DFT results

[PBEsol ΔSCF on r2SCAN+rVV10 geometries] hydroxylated β-Ga₂O₃(010) surface with 5.8 terminal and 5.8 bridging OH groups per nm², C atom (in C5H7O2; bonded to O and 2 C; one of 2 alike) of reacted acetylacetone (enol) (split into C5H7O2 (on Ga) and H (on O)), coverage 0.73 per nm² (remark: not checked against measurements; other products may be lower): core-level C 1s binding-energy shift (relative to C bonded to O and 2 C in gaseous Hacac, C-O 1.25 Å, C-C 1.43 to 1.50 Å) = -0.86 eV
[RPBE ΔSCF on r2SCAN+rVV10 geometries] Ru(0001), with a quarter layer of O in hcp hollows (2×2), C atom (in C13H17HfO; bonded to 3 H and C; 3.1 Å above the adsorbate-free surface's top heavy atom) of reacted Hf(MeCp)2Me(OMe) (split into C13H17HfO (on O) and CH3 (on Ru)), coverage 0.57 per nm² (remark: not checked against measurements; other products may be lower): core-level C 1s binding-energy shift (relative to C bonded to 3 H and C in gaseous Hf(MeCp)2Me(OMe), after adding the adsorbate-free surface's work function) = -0.37 eV
[PBEsol ΔSCF on r2SCAN+rVV10 geometries] bare CoSi₂(111) slab whose topmost trilayer is Si–Co–Si, C atom (bonded to 3 H and N; one of 6 alike) of intact adsorbed HfCp(NMe2)3, coverage 0.91 per nm² (remark: not checked against measurements; partly dissociated, with a bond stretched by over 18%): core-level C 1s binding-energy shift (relative to C bonded to 3 H and N in gaseous HfCp(NMe2)3, after adding the adsorbate-free surface's work function) = -0.24 eV
[PBEsol ΔSCF on r2SCAN+rVV10 geometries] uncovered (111) face of platinum, C atom (in C2H6Si; bonded to 3 H and Si; one of 2 alike) of the adsorbed product of the step SiMe3* → SiMe2* + Me* (earlier: SiMe3(NMe2) dissociates at its bond to NMe2), coverage 0.94 per nm² (remark: not checked against measurements; the program warned about the relaxation's electronic state; the product may have lower forms): core-level C 1s binding-energy shift (relative to C bonded to 3 H and Si in gaseous SiMe3(NMe2), after adding the adsorbate-free surface's work function) = -0.42 eV
[PBEsol ΔSCF on r2SCAN+rVV10 geometries] uncovered (110) face of molybdenum, C atom (in C4H11NSi; bonded to 2 H, N and C) of reacted SiH3(NEt2) (split into C4H11NSi (on Mo) and 2 × H (on Mo)), coverage 0.89 per nm² (remark: not checked against measurements; other products may be lower): core-level C 1s binding-energy shift (relative to C bonded to 2 H, N and C in gaseous SiH3(NEt2), after adding the adsorbate-free surface's work function) = -0.85 eV
[PBEsol ΔSCF on r2SCAN+rVV10 geometries] dried amorphous SiO2, with strained, exposed Si and 1.4 free OH per nm², C atom (in C9H24N3Zr; bonded to 3 H and N; C-N 1.45 Å) of reacted Zr(NEtMe)4 (split into C9H24N3Zr (on O and Si) and C3H8N (on Si)), coverage 0.69 per nm² (remark: not checked against measurements; one small patch, and a learned potential made the glass; the surface is metastable, as it has a lower form; other products may be lower): core-level C 1s binding-energy shift (relative to C bonded to 3 H and N in gaseous Zr(NEtMe)4, a mean over 4 such atoms) = -0.67 eV
[r2SCAN ΔSCF] 4H-silicon carbide, complex formed by substitutional Al on the Si site and substitutional N on the C site, 4H polytype, charge 0, on the Si site with 4 C at 1.88 to 1.89 Å and the C site with 4 Si at 1.88 to 1.90 Å, atom: C with 3 Si at 1.84 to 1.86 Å and 1 Al at 1.96 Å, 2.0 Å from the defect (remark: such values missed their lab check): core-level C 1s binding-energy shift (relative to the same site in the perfect crystal) = -0.61 eV, core-level C 1s binding-energy shift (relative to the mean over C's sites in the perfect crystal) = -0.64 eV, initial-state part of the C 1s shift (relative to the same site in the perfect crystal) = -0.64 eV, final-state (screening) part of the C 1s shift (relative to the same site in the perfect crystal) = 0.03 eV
[RPBE ΔSCF on r2SCAN+rVV10 geometries] uncovered (111) face of copper, C atom (in C6H18N3Sn; bonded to 3 H and N; one of 6 alike) of reacted Sn(NMe2)4 (split into C6H18N3Sn (on Cu) and C2H6N (on Cu)), coverage 0.67 per nm² (remark: not checked against measurements; other products may be lower): core-level C 1s binding-energy shift (relative to C bonded to 3 H and N in gaseous Sn(NMe2)4, after adding the adsorbate-free surface's work function) = -1.31 eV
[HSE06 ΔSCF on r2SCAN+rVV10 geometries] fluorinated m-HfO₂(1̄11) at a coverage of 18.3 F atoms nm⁻², C atom (bonded to 3 H and O) of intact adsorbed SiMe3(OMe), coverage 0.76 per nm² (remark: not checked against measurements; the surface is metastable, as it has a lower form; a bond of the surface opens): core-level C 1s binding-energy shift (relative to C bonded to 3 H and O in gaseous SiMe3(OMe)) = 1.41 eV
[RPBE ΔSCF on r2SCAN+rVV10 geometries] TiN(100) (clean surface), C atom (in CO; bonded to O, and to Ti of the surface) of the adsorbed product of the step CCTBA → CO* + C11H10Co2O5* (CCTBA dissociates at its Co-C bond), coverage 0.86 per nm² (remark: not checked against measurements; the product may have lower forms): core-level C 1s binding-energy shift (relative to C bonded to O and Co in gaseous CCTBA, a mean over 6 such atoms, after adding the adsorbate-free surface's work function) = -4.56 eV
[r2SCAN ΔSCF on r2SCAN+rVV10 geometries] bare (1̄11) surface of monoclinic ZrO₂, C atom (bonded to 3 H and N; C-N 1.45 Å) of intact adsorbed Ti(NMe2)4, coverage 0.75 per nm² (remark: not checked against measurements): core-level C 1s binding-energy shift (relative to C bonded to 3 H and N in gaseous Ti(NMe2)4, a mean over 8 such atoms) = -0.18 eV, initial-state part of the C 1s shift (relative to C bonded to 3 H and N in gaseous Ti(NMe2)4, a mean over 8 such atoms) = 1.22 eV, final-state (screening) part of the C 1s shift (relative to C bonded to 3 H and N in gaseous Ti(NMe2)4, a mean over 8 such atoms) = -1.40 eV
[HSE06 ΔSCF on r2SCAN+rVV10 geometries] F/AlN(0001) at θ = 0.75 F per surface Al, C atom (bonded to 3 H and Al, and to Al of the surface; one of 2 alike) of intact adsorbed AlMe3, coverage 1.00 per nm² (remark: not checked against measurements; the slab has an unscreened polarization field; a bond of the surface opens): core-level C 1s binding-energy shift (relative to C bonded to 3 H and Al in gaseous AlMe3) = 0.67 eV